First-principles data

According to transition-state theory on r2SCAN+rVV10, the reaction Mo(MeCp)(CO)2(NO) → Mo(MeCp)(CO)(NO)* + CO (Mo(MeCp)(CO)2(NO) = dicarbonyl(methylcyclopentadienyl)(nitrosyl)molybdenum) at a full inhibitor layer of (dimethylamino)trimethylsilane (bound by SiMe3(NMe2) + H* → SiC3H9* + C2H7N; 2.8 per nm²), less one molecule per cell, on amorphous SiO2 film surface with an areal OH density of 4.1/nm² (1.45 nm² cell, gas at 10 Pa) (remark: not checked against measurements; an unconfirmed saddle; one patch of a glass that a learned potential made; the slab has a lower form; with estimated vibrations) has a log10 of the net rate per site in s⁻¹, ignoring competing reactions (150 °C) of -15.1, a log10 of the net rate per site in s⁻¹, ignoring competing reactions (250 °C) of -12.6 and a log10 of the net rate per site in s⁻¹, ignoring competing reactions (350 °C) of -10.9.
At the transition-state theory on optB88-vdW//r2SCAN+rVV10 level, the reaction Ru(tmm)(CO)3 → C7H5O3Ru* + H* (by C-H scission; Ru(tmm)(CO)3 = tricarbonyl(trimethylenemethane)ruthenium) at a full inhibitor layer of benzoic acid (bound by PhCOOH → C7H5O2* + ½ H2; 1.9 per nm²) on bare Ru(0001) (1.57 nm² cell, gas at 10 Pa) (remark: not checked against measurements; assumes that the H is carried off; the inhibitors move aside, over an unknown barrier; with estimated vibrations) shows a log10 of the net rate per site in s⁻¹, ignoring competing reactions (150 °C) of -16.6, a log10 of the net rate per site in s⁻¹, ignoring competing reactions (250 °C) of -13.7 and a log10 of the net rate per site in s⁻¹, ignoring competing reactions (350 °C) of -11.7.
According to HSE06-D3(BJ)//r2SCAN+rVV10, the reaction [C6H4N3]* + Hf(NMe2)4 → NMe2* + [C6H4N3]Hf(NMe2)3* (Hf(NMe2)4 = tetrakis(dimethylamido)hafnium) at a full inhibitor layer of benzotriazole (bound by benzotriazole + OH* → C6H4N3* + H2O; 4.2 per nm²), less one molecule per cell, on amorphous HfO2 film surface with an areal OH density of 6.7/nm² (1.19 nm² cell) (remark: not checked against measurements; in the adsorbed product the ligand only bridges to the surface; one patch of a glass that a learned potential made) has a reaction energy (from the separated reactants to the adsorbed products) of -1.02 eV.
At the r2SCAN+rVV10 level, the reaction MoO2(acac)2 → C10H13MoO6* + H* (by C-H scission; MoO2(acac)2 = bis(acetylacetonato)dioxomolybdenum) at a full inhibitor layer of acetic acid (bound by AcOH → C2H3O2* + ½ H2; 7.4 per nm²), less one molecule per cell, on clean tungsten (110) surface (1.48 nm² cell) (remark: not checked against measurements; a product has no bond to the surface, and might desorb) shows a reaction energy (from the separated reactants to the adsorbed products) of -0.41 eV.
According to transition-state theory on r2SCAN+rVV10, the reaction O-H* + Ru(EtCp)2 → O-Ru(EtCp)* + EtCpH (Ru(EtCp)2 = bis(ethylcyclopentadienyl)ruthenium) at a full inhibitor layer of (dimethylamino)trimethylsilane (bound by SiMe3(NMe2) + H* → SiC3H9* + C2H7N; 2.3 per nm²), less one molecule per cell, on hydroxylated rutile SnO2(110) with terminal and bridging OH at 4.7 and 4.7 per nm² respectively (1.29 nm² cell, gas at 10 Pa) (remark: not checked against measurements; from a constrained structure, not a true saddle; sensitive to the slab's thickness; with estimated vibrations) has a log10 of the prefactor of the reaction from the adsorbed state in s⁻¹ (250 °C) of 14.4, a log10 of the reverse rate constant in s⁻¹ (250 °C) of 4.2 and a log10 of the forward rate per site in s⁻¹, ignoring the reverse reaction (250 °C) of -13.7.
At the r2SCAN+rVV10 level, the reaction Mo(cht)(CO)3 → C10H7MoO3* + H* (by C-H scission, on the surface's metal atoms; Mo(cht)(CO)3 = tricarbonyl(cycloheptatriene)molybdenum) at a full inhibitor layer of acetylacetone (enol) (bound by Hacac → C5H7O2* + ½ H2; 3.4 per nm²) on pristine TiN(100) (1.78 nm² cell) (remark: not checked against measurements; from a constrained structure, not a true saddle; its electronic state is in doubt) shows an activation barrier (from the adsorbed state) of 4.93 eV.
At the transition-state theory on optB88-vdW//r2SCAN+rVV10 level, the reaction C5H13O2Si* + H2 → C5H14O2Si + H* at a full inhibitor layer of trimethoxy(propyl)silane (bound by Si(nPr)(OMe)3 → SiC5H13O2* + CH2O* + ½ H2; 2.0 per nm²) on bare Mo(110) (1.54 nm² cell, gas at 10 Pa) (remark: r2SCAN+rVV10 missed its lab check on layers' densities and losses; with estimated vibrations) shows a Arrhenius activation energy of desorption of the gaseous product (250 °C) of 1.56 eV and a log10 of the rate constant of desorption of the gaseous product in s⁻¹ (250 °C) of 6.1.
According to transition-state theory on ωB97M-V//r2SCAN+rVV10, the reaction NH2* + OctPO3H2 → C8H18O3P* + NH3 (OctPO3H2 = octylphosphonic acid) on amorphous Si3N4 with 4.3 NH2 and 4.3 NH per nm² (2.33 nm² cell, gas at 10 Pa) (remark: not checked against measurements; its edge-sharing tetrahedra may be unusually reactive; one patch of a glass that a learned potential made; other bonds change too; the slab has a lower form) has a log10 of the rate constant of desorption of the gaseous product in s⁻¹ (250 °C) of 11.0.
At the optB88-vdW//r2SCAN+rVV10 level, tricarbonyl(1,3-cyclohexadiene)ruthenium adsorbed on a full inhibitor layer of butanethiol (bound by BuSH → C4H9S* + ½ H2; 6.1 per nm²), less one molecule per cell, on clean copper (111) surface (1.48 nm² cell) (remark: not checked against measurements) shows a molecular adsorption energy (negative if bound) of -0.80 eV.
According to RPBE//r2SCAN+rVV10, the reaction C6H15O3Si* + H2O → Si(nPr)(OMe)3 + OH* at a full inhibitor layer of trimethoxy(propyl)silane (bound by Si(nPr)(OMe)3 → SiC6H15O3* + ½ H2; 1.8 per nm²) on clean platinum (111) surface (1.67 nm² cell) (remark: r2SCAN+rVV10 missed its lab check on layers' densities and losses) has an activation barrier (from the adsorbed state) of 1.69 eV, a transition-state energy (relative to the separated reactants) of 1.91 eV, a reaction energy (from the separated reactants to the adsorbed products) of 0.53 eV, a reaction energy (from the separated reactants to the separated products) of -0.51 eV and a desorption energy of the gaseous product of -1.04 eV.
At the rev-vdW-DF2//r2SCAN+rVV10 level, the reaction Si-H* + MoOCl4 → Si-Cl* + MoHOCl3 on Si0.5Ge0.5(100)(2×1) at 1 ML H coverage (one H on each dimer atom) (1.22 nm² cell) (remark: r2SCAN+rVV10 missed its lab check on barriers; a higher saddle may lie on the way; a lower path may exist; an electron probably moves on adsorption; one random arrangement of the alloy) shows an activation barrier (from the adsorbed state) of 0.87 eV.
At the transition-state theory on HSE06-D3(BJ)//r2SCAN+rVV10 level, the reaction Ru(tmm)(CO)3 → Ru(tmm)(CO)2* + CO (Ru(tmm)(CO)3 = tricarbonyl(trimethylenemethane)ruthenium) at a full inhibitor layer of aniline (bound by aniline → aniline*; 0.9 per nm²) on amorphous Al2O3 with 7.2 × 10¹⁴ F atoms/cm² (1.11 nm² cell, gas at 10 Pa) (remark: not checked against measurements; an unconfirmed saddle; one patch of a glass that a learned potential made; the slab has a lower form; with estimated vibrations) shows a Arrhenius activation energy of the reaction from the adsorbed state (250 °C) of 1.85 eV, a log10 of the rate constant of the reaction from the adsorbed state in s⁻¹ (250 °C) of -5.0, a log10 of the reverse rate constant in s⁻¹ (250 °C) of 9.7 and a log10 of the reaction probability per collision (250 °C) of -16.6.
At the transition-state theory on rev-vdW-DF2//r2SCAN+rVV10 level, the reaction Ru(EtCp)(dmpd) → Ru(EtCp)* + dmpd* (Ru(EtCp)(dmpd) = (2,4-dimethylpentadienyl)(ethylcyclopentadienyl)ruthenium) on clean cobalt (0001) surface (0.84 nm² cell, gas at 10 Pa) (remark: this method missed its lab check on sticking probabilities; a lower, reacted state exists; crowded by its periodic images; with estimated vibrations) shows a log10 of the rate constant of the reaction from the adsorbed state in s⁻¹ (250 °C) of 7.3.